Task: estimate the r2SCAN+rVV10 result for Ca2NiSi [R3m].
Answer: theoretical monolayer band gap 0.00 eV

Q: What does HSE06 give for AuAt [C2/m, no. 12]?
A: The theoretical monolayer band gap is 1.94 eV.

Task: estimate the HSE06 result for AlSbO3 [P212121, no. 19].
Answer: theoretical monolayer band gap 5.86 eV

Task: estimate the r2SCAN+rVV10 result for Bi2In2Te5 [P-3m1, no. 164].
Answer: theoretical monolayer band gap 0.00 eV

Q: What does HSE06 give for Pb4La2O7 [P-1, no. 2]?
A: The theoretical monolayer band gap is 3.56 eV.

Q: What does HSE06 give for CH2HgN5 [P21/c, no. 14]?
A: The theoretical monolayer band gap is 4.34 eV.

Task: estimate the HSE06 result for Cd3MnCl8 [R-3m].
Answer: theoretical monolayer band gap 4.77 eV

Task: estimate the HSE06 result for Mg3(PO4)2·8H2O [C2/m].
Answer: theoretical monolayer band gap 6.41 eV